First-principles data

r²SCAN+rVV10 predicts that monoclinic LaAlTe3 (space group C2/m) (calculated at 300 K) has a lattice contribution to the thermal conductivity of 1.6 W/(m·K), a κL (isotopically pure) of 1.6 W/(m·K), a phonon thermal conductivity κph in grains of size 100 nm of 1.1 W/(m·K), a lattice thermal diffusivity of 1.3 mm²/s, a volumetric heat capacity at constant volume of 1.20 MJ/(m³ K) and a heat-capacity-weighted phonon–phonon linewidth in per cent of frequency of 2.1. r²SCAN predicts that L21 Co2MnAl (calculated at 600 K) (remark: metallic, and in good metals electrons carry most of the heat; the lattice part leaves out scattering by electrons, so may be too high) has a lattice contribution to the thermal conductivity of 22 W/(m·K), a κL (isotopically pure) of 22 W/(m·K), a phonon thermal conductivity κph in grains of size 100 nm of 16 W/(m·K), a lattice thermal diffusivity of 6.3 mm²/s, a volumetric heat capacity at constant volume of 3.53 MJ/(m³ K) and a heat-capacity-weighted phonon–phonon linewidth in per cent of frequency of 0.82. r²SCAN+rVV10 predicts that beta-TeO2 (space group Pbca) (at 600 K) has a κ_lat (b axis) of 3.5 W/(m·K). r²SCAN+rVV10 predicts that rhombohedral InSbTe2 (space group R3m) (calculated at 300 K) has a κL along a of 0.77 W/(m·K), a κ_lat (b axis) of 0.77 W/(m·K) and a lattice thermal conductivity κl in the c direction of 0.39 W/(m·K). r²SCAN gives 6H-perovskite Ba3MgRu2O9 (calculated at 600 K) a lattice contribution to the thermal conductivity of 2.1 W/(m·K), a κL (isotopically pure) of 2.1 W/(m·K), a phonon thermal conductivity κph in grains of size 100 nm of 1.8 W/(m·K), a lattice thermal diffusivity of 0.73 mm²/s, a volumetric heat capacity at constant volume of 2.86 MJ/(m³ K) and a heat-capacity-weighted phonon–phonon linewidth in per cent of frequency of 4.1. r²SCAN predicts that monoclinic Y3ScS6 (space group P2_1/m) (calculated at 300 K) has a lattice contribution to the thermal conductivity of 3.4 W/(m·K), a κL (isotopically pure) of 3.4 W/(m·K), a phonon thermal conductivity κph in grains of size 100 nm of 2.4 W/(m·K), a lattice thermal diffusivity of 2.0 mm²/s, a volumetric heat capacity at constant volume of 1.71 MJ/(m³ K) and a heat-capacity-weighted phonon–phonon linewidth in per cent of frequency of 1.7. r²SCAN gives monoclinic NiRuSe4 (space group P2_1/c) (calculated at 600 K) a lattice contribution to the thermal conductivity of 5.0 W/(m·K), a κL (isotopically pure) of 5.2 W/(m·K), a phonon thermal conductivity κph in grains of size 100 nm of 4.1 W/(m·K), a lattice thermal diffusivity of 2.2 mm²/s, a volumetric heat capacity at constant volume of 2.26 MJ/(m³ K) and a heat-capacity-weighted phonon–phonon linewidth in per cent of frequency of 0.95. r²SCAN+U predicts that Co3V2O8 (space group Cmc21) (at 600 K) has a lattice contribution to the thermal conductivity of 3.5 W/(m·K), a κL (isotopically pure) of 3.5 W/(m·K), a phonon thermal conductivity κph in grains of size 100 nm of 2.8 W/(m·K), a lattice thermal diffusivity of 1.0 mm²/s, a volumetric heat capacity at constant volume of 3.43 MJ/(m³ K) and a heat-capacity-weighted phonon–phonon linewidth in per cent of frequency of 4.6. r²SCAN gives rhombohedral Al2CO (space group R-3m) (calculated at 300 K) a lattice contribution to the thermal conductivity of 16 W/(m·K), a κL (isotopically pure) of 16 W/(m·K), a phonon thermal conductivity κph in grains of size 100 nm of 12 W/(m·K), a lattice thermal diffusivity of 5.7 mm²/s, a volumetric heat capacity at constant volume of 2.77 MJ/(m³ K) and a heat-capacity-weighted phonon–phonon linewidth in per cent of frequency of 1.4. r²SCAN+rVV10 gives monoclinic MgSiS3 (space group P2_1/m) (calculated at 600 K) a κ_lat (b axis) of 5.8 W/(m·K). r²SCAN predicts that orthorhombic Gd4GeO8 (space group Pnma) (calculated at 300 K) has a lattice contribution to the thermal conductivity of 2.8 W/(m·K), a κL (isotopically pure) of 2.9 W/(m·K), a phonon thermal conductivity κph in grains of size 100 nm of 2.3 W/(m·K), a lattice thermal diffusivity of 1.2 mm²/s, a volumetric heat capacity at constant volume of 2.34 MJ/(m³ K) and a heat-capacity-weighted phonon–phonon linewidth in per cent of frequency of 2.3. r²SCAN+rVV10 gives rhombohedral In4SnSe8 (space group R3m) (calculated at 600 K) a lattice contribution to the thermal conductivity of 0.87 W/(m·K), a κL (isotopically pure) of 0.87 W/(m·K), a phonon thermal conductivity κph in grains of size 100 nm of 0.67 W/(m·K), a lattice thermal diffusivity of 0.57 mm²/s, a volumetric heat capacity at constant volume of 1.53 MJ/(m³ K) and a heat-capacity-weighted phonon–phonon linewidth in per cent of frequency of 7.4.